DFT results

With SCAN, we obtain for a neutral Sn-on-Ge antisite (site 6 of 7) in SnGe13 [#44] (28-atom supercell, Ge-rich conditions) (remark: doubtful: it includes the strain energy of another functional's geometry) an E_form of 0.0 eV.
Calculations on BiIn4P3 [#74] with GGA-PBEsol yield a ΔHf of 0.0 eV atom⁻¹.
Calculations on Y4SeS4 [#2] with r²SCAN yield an average volume per atom of 24 Å3/atom.
With TM, we obtain for Pb substituting for As (next to 3 Hf and 3 Ta) in HfTa3C2As2 [P3m1] (1 in 8) a substitutional energy of 2.8 eV.
Calculations on a (010) film of RbCo3O6 (about 13 Å thick (on the ordered crystal's own axes)) with HSE yield a calculated band gap Eg of 0.0 eV.
Calculations on the (11-20) surface of Ge2SeTe [R3m] (6.1 Å film) with r²SCAN yield an ionization potential of 5.2 eV.
Calculations on As at the Si position (site 7 of 11) in Si11C3 [#8] (site fraction 1/33) with r2SCAN+SOC yield a DOS within ~0.4 eV of EF of 0.138 states/eV per atom.
Calculations on the Y2SSe2 (010) surface [#71] (11.2 Å slab) with HSE yield an ionization potential of 6.1 eV.
Calculations on scheelite hafnium germanate with HISS yield a calculated largest gap near EF of 7.370 eV and a calculated energy separation between the highest filled and lowest empty states of 7.370 eV.
With GGA-PBEsol, we obtain for the (110) surface of Sc5SnBi4 [I4/m] (13.2 Å film) a work function of 4.4 eV.
Calculations on the Cs2Te3 (100) surface [#71] (8.8 Å slab) with r²SCAN yield an ionization potential of 3.5 eV.
Calculations on Pb at the Al position in AlAuCa [#129] (site fraction 1/8) with r²SCAN yield a unit-cell edge length a of 4.363 Å, a c of 7.143 Å, a mean dopant–neighbour distance over the 4 closest atoms of 2.818 Å and a relative variation of the volume per atom of 2.580 %.
Calculations on NiMg2O3 [#164] with PBEsol+U yield a max. atomic spin moment ms of 1.769 Bohr magnetons.
With GGA-PBEsol, we obtain for a thin (11-20)-oriented layer of NiPd (t ≈ 8 Å, outermost Pd atoms replaced with Pt) a DOS within ~0.2 eV of EF of 1.688 states/eV per atom, a spin polarization around the Fermi energy of -64.30 % and a max. atomic spin moment ms of 0.904 Bohr magnetons.
Calculations on the TiMn2S4 (010) surface [#8] (4.8 Å slab) with r²SCAN yield a max. atomic spin moment ms of 4.300 Bohr magnetons.
Calculations on P at the N position (7-fold site) in Sr3Li4Si2N6 [#12] (site fraction 1/18) with rSCAN yield a calculated largest gap near EF of 2.481 eV and a calculated energy separation between the highest filled and lowest empty states of 2.481 eV.